We ran r2SCAN meta-GGA on tetragonal Al3 Ga1 Ge4 Mn4 (space group I4mm, No. 107) and found that its formation enthalpy is -0.18 eV atom⁻¹.
We ran DFT-LDA on a neutral Fe antisite on the Ni site (Fe(Ni)) (site 4 of 4) in triclinic Co1 Fe4 Ni7 (space group P-1, No. 2) (24-atom cell) and found that its density of electronic states g(E) within roughly 0.4 eV on either side of the Fermi level is 1.047 states/eV per atom, its spin polarization near E_F is -52.77 %, its net spin magnetisation per cell is 35.13 Bohr magnetons and its maximum site-projected spin moment is 2.605 Bohr magnetons.
We ran HSE06 hybrid DFT on tetragonal Au1 O2 Po1 Rb5 (space group P4/mmm, No. 123) and found that its calculated maximum bandgap in the neighbourhood of the Fermi energy is 2.214 eV and its calculated E_LUMO − E_HOMO is 2.214 eV.
We ran HSE06 hybrid DFT on a neutral Bi vacancy (V(Bi)) (next to 3 Ca and 4 Zn) in triclinic Bi3 Ca2 Zn2 (space group P-1, No. 2) (28-atom cell) and found that its density of electronic states g(E) within roughly 0.4 eV on either side of the Fermi level is 0.209 states/eV per atom.
When orthorhombic Co1 Ni1 Si4 (space group Pmmn, No. 59) is calculated with rSCAN, the density of electronic states g(E) within roughly 0.4 eV on either side of the Fermi level is 0.183 states/eV per atom.
When a neutral Cu interstitial in TlGeSbBr6 (space group P312) (27-atom cell) is calculated with HLE16, the net spin magnetisation per cell is 1.002 Bohr magnetons and the maximum site-projected spin moment is 0.165 Bohr magnetons.
When a (110)-oriented film of In1 La1 Mg1 Sr1 (about 14 Å thick, with Pb for the outermost In) is calculated with vdW-DF2, the density of electronic states g(E) within roughly 0.2 eV on either side of the Fermi level is 0.845 states/eV per atom.
When monoclinic Br2 Co1 F2 K2 (space group C2/m, No. 12) is calculated with MS-PBEl (remark: doubtful: it includes the strain energy of another functional's geometry), the formation enthalpy is -1.84 eV atom⁻¹.
When monoclinic Hf5 Se7 Te1 (space group Cm, No. 8) is calculated with DFT (PBEsol), the calculated band gap is 0.00 eV.
When orthorhombic Fe2 Ge1 O5 (space group Cmcm, No. 63) is calculated with HSE12s, the maximum site-projected spin moment is 4.223 Bohr magnetons.
When a (100)-oriented surface of tetragonal Mn1 Ni2 W1 (space group I4/mmm, No. 139) (7.1 Å film) is calculated with HSE06 hybrid DFT (remark: doubtful), the WF is 4.29 eV.
We ran r2SCAN+SOC on Si substituting for Al (10-fold site) in NiAl5 (space group I4/mcm) (1 in 40) and found that its density of electronic states g(E) within roughly 0.4 eV on either side of the Fermi level is 0.273 states/eV per atom.
We ran r2SCAN meta-GGA on In replacing Sc (In(Sc)) in rock-salt ScSe (space group Fm-3m, No. 225) (1 in 16) (remark: doubtful: it includes the strain energy of another functional's geometry) and found that its energy of substitution is 2.79 eV.
We ran r2SCAN meta-GGA on Ga substituting for Si (site 3 of 6) in GeSi3C (space group R3m) (1 in 18) (remark: doubtful) and found that its average of the 4 shortest interatomic distances from the doping site is 2.311 Å.
When a neutral Ag vacancy (V(Ag)) (site 2 of 2) in tetragonal Ag4 Pd5 Zn1 (space group P4/mmm, No. 123) (40-atom cell, from the pure elements) is calculated with r2SCAN meta-GGA, the energy of formation is 1.47 eV.
We ran DFT-LDA on Mg replacing Li (Mg(Li)) in rhombohedral K5 Li1 Sb2 (space group R-3m, No. 166) (1 in 4) (remark: doubtful) and found that its net spin magnetisation per cell is 0.000 Bohr magnetons and its maximum site-projected spin moment is 0.000 Bohr magnetons.
We ran DFT (PBEsol) on monoclinic C4 Mg1 Sr1 (space group C2/m, No. 12) and found that its electron effective mass is 0.46 m_e.
When Se replacing S (Se(S)) (site 2 of 3) in enargite-type Cu₃SbS₄ (1 in 16) is calculated with DFT (PBEsol), the density of electronic states g(E) within roughly 0.4 eV on either side of the Fermi level is 0.352 states/eV per atom.
We ran HSE06 hybrid DFT on tetragonal Ba1 Bi1 H1 Mg1 (space group P4/nmm, No. 129) and found that its formation enthalpy is -0.75 eV atom⁻¹.
We ran HSE03+SOC on a (100)-oriented surface of monoclinic Cu1 Pt4 Sn1 (space group C2/m, No. 12) (4.4 Å film) and found that its calculated band gap is 0.00 eV.
We ran DFT (PBEsol) on CoRh3Ni4Cu6 (space group Pm) and found that its volumetric mass density is 10.02 g/cm^3, its mean nearest-neighbour (NN) spacing is 2.497 Å, its lattice parameter a is 4.412 Å, its unit-cell parameter b is 2.562 Å, its unit-cell parameter c is 14.50 Å and its β angle of the conventional unit cell is 96.05 °.
We ran HSE06 hybrid DFT on Se replacing O (Se(O)) (next to 1 Ti and 3 Zn) in tetragonal O4 Ti1 Zn2 (space group P4₃22, No. 95) (1 in 16) and found that its lattice parameter a is 6.148 Å, its unit-cell parameter c is 8.468 Å, its average of the 4 shortest interatomic distances from the doping site is 2.398 Å and its ΔV_atom/V_atom is 5.635 %.
When rhombohedral Ag4 Ba1 Mg2 Zn1 (space group R-3m, No. 166) is calculated with PET-OMAD-S (machine-learned potential), the formation enthalpy is -0.14 eV atom⁻¹.
We ran BEEF-vdW on Pb replacing Ag (Pb(Ag)) in monoclinic Ag2 Hg1 Se2 Sn1 Te2 (space group C2, No. 5) (1 in 8) (remark: doubtful: it includes the strain energy of another functional's geometry) and found that its energy of substitution is -0.06 eV.
We ran r2SCAN meta-GGA on a neutral Al vacancy in YAl (space group Pm-3m) (32-atom cell, Al-rich) and found that its energy of formation is 1.17 eV.
We ran PBEsol+SOC on a (11-20)-oriented surface of rhombohedral As1 La2 Te1 (space group R-3m, No. 166) (11.0 Å film) and found that its WF is 2.90 eV.
When In2AlPSb2 (space group I-4m2) is calculated with DFT (PBEsol), the C33 is 77.39 GPa, the C44 is 33.91 GPa, the ν (Hill average) is 0.285, the empirically estimated Vickers hardness is 4.020 GPa, the isotropic aggregate V_P is 4.218 km s⁻¹ and the isotropic aggregate V_S is 2.312 km s⁻¹.
We ran r2SCAN+D3(BJ) on monoclinic Pt3 Se5 Te1 (space group Cm, No. 8) and found that its volume is 21.5 Å³ per atom.
When monoclinic Pb8 Pd7 (space group P2/m, No. 10) is calculated with DFT-LDA, the density of electronic states g(E) within roughly 0.4 eV on either side of the Fermi level is 0.490 states/eV per atom.
We ran DFT (PBEsol) on a (110)-oriented surface of cubic As1 Mn2 V1 (space group Fm-3m, No. 225) (16.0 Å film) (remark: doubtful) and found that its WF is 4.51 eV.
When a (100) film of TiMo2Al2 (about 10 Å thick (on the ordered crystal's own axes)) is calculated with r2SCAN meta-GGA, the WF is 4.27 eV.
When cubic Mn1 Zn4 Zr1 (space group F-43m, No. 216) is calculated with HSEsol, the density of electronic states g(E) within roughly 0.4 eV on either side of the Fermi level is 0.404 states/eV per atom, the spin polarization near E_F is -38.33 % and the maximum site-projected spin moment is 3.755 Bohr magnetons.